Simulation summary

Calculations on 3R-tantalum carbosulfide (under biaxial strain of +3% in the (0001) plane) with rVV10 yield a V/N of 17 Å³ per atom.
Calculations on BaHgSi (space group P63/mmc) with MACE-MPA-0 (machine-learned potential) yield a V/N of 30 Å³ per atom.
With r2SCAN+D3(BJ), we obtain for monoclinic Ca1 O4 (space group P2/m) an E_form of -1.1 eV per atom.
Calculations on tetragonal germanium diselenide (space group I4̄2d) (under biaxial strain of -1% in the (110) plane) with HSE06 yield a V/N of 28 Å³ per atom.